Calculated properties

Task: estimate the r2SCAN+rVV10 result for O-covered Ag(100) at a coverage of 0.8 O atoms/nm², starting from the clean surface (surface area of 1.33 nm² per cell) (remark: from a provisional projection).
Answer: average back-bond ICOHP to Ag before surface modification (bonds that stay intact, surface Ag that receives 1 added O) -0.65 eV and bond-averaged ICOHP for intact back bonds from surface Ag with 1 added O to neighboring Ag, after modification -0.58 eV